With r²SCAN with HSE06 band edges, we obtain for N on O's site in RbZn2(HPO4)(PO4) (P-1) (site 2i at 0.43 0.7 0.55) a no. of unpaired electrons for defect charge +1 of 0.00, a no. of unpaired electrons for defect charge 0 of 1 and a no. of unpaired electrons for defect charge -1 of 0.00.
With r²SCAN with HSE06 band edges, we obtain for a Sb-for-Ge substitution in post-perovskite MgGeO3 (remark: further charges may be stable) a no. of unpaired electrons for defect charge +1 of 0.00 and a no. of unpaired electrons for defect charge 0 of 1.
With r²SCAN+rVV10 with HSE06 band edges, we obtain for a H vacancy in C11H10Cu2I2N2S (P-1) (site 2i at 0.02 0.3 0.03) (remark: further charges may be stable) a no. of unpaired electrons for defect charge 0 of 1 and a no. of unpaired electrons for defect charge -1 of 0.00.
Calculations on antisite Te on the Cd sublattice in Cd4Te3Se (P-43m) with r²SCAN+rVV10 with HSE06 band edges yield a no. of unpaired electrons for defect charge +2 of 0.00, a no. of unpaired electrons for defect charge +1 of 1 and a no. of unpaired electrons for defect charge 0 of 0.00.
Calculations on an Al-for-Si substitution in Zn2GeSiN4 (P21) with r²SCAN with HSE06 band edges (remark: further charges may be stable) yield a no. of unpaired electrons for defect charge 0 of 1 and a no. of unpaired electrons for defect charge -1 of 0.00.
With r²SCAN with HSE06 band edges, we obtain for a Ni-for-Ga substitution in Ga4HgP4Se (R3m) (site 3a at 0 0 0.59) a no. of unpaired electrons for defect charge 0 of 3, a no. of unpaired electrons for defect charge -1 of 2 and a no. of unpaired electrons for defect charge -2 of 1.
Calculations on a Se self-interstitial in ScAgSe2 (P-3m1) with r²SCAN with HSE06 band edges yield a no. of unpaired electrons for defect charge +1 of 1, a no. of unpaired electrons for defect charge 0 of 0.00 and a no. of unpaired electrons for defect charge -2 of 0.00.
Calculations on antisite S on the Cd sublattice in CdAg4Si2S7 (Cc) with r²SCAN with HSE06 band edges (remark: further charges may be stable) yield a no. of unpaired electrons for defect charge 0 of 0.00, a no. of unpaired electrons for defect charge -1 of 1 and a no. of unpaired electrons for defect charge -2 of 0.00.